Computed values

1. As_Ga near the interface of Al2O3-capped, cation-terminated In0.5Ga0.5As(001), interface 1, upper (001) surface of In0.5Ga0.5As, cation-terminated, adjoining Al2O3: site 0.6 Å within In0.5Ga0.5As, bonded to 2 As + 2 O: HSE06 (remark: one site in one model; one charge is only metastable; this method missed its lab check) vertical level above valence band of In0.5Ga0.5As (charge -2 to -1) 1.33 eV, relaxation energy after the vertical transition (charge -2 to -1) 0.28 eV, mass-weighted displacement ΔQ between the charge states (-1/-2) 4.7 amu^½ Å